First-principles data

G0W0@ωB97X-D3(BJ)//ωB97X-D3(BJ) predicts that gaseous MgCp(NHMe) (name: (cyclopentadienyl)(methylamido)magnesium) (remark: not checked against measurements) has a binding energy of occupied level 8 (counted from the highest, with levels of like energy grouped) of 17.6 eV, a binding energy of occupied level 9 (counted from the highest, with levels of like energy grouped) of 18.1 eV, a binding energy of occupied level 10 (counted from the highest, with levels of like energy grouped) of 20.6 eV, a binding energy of occupied level 11 (counted from the highest, with levels of like energy grouped) of 22.6 eV, a binding energy of occupied level 12 (counted from the highest, with levels of like energy grouped) of 25.6 eV and a binding energy of occupied level 13 (counted from the highest, with levels of like energy grouped) of 27.1 eV.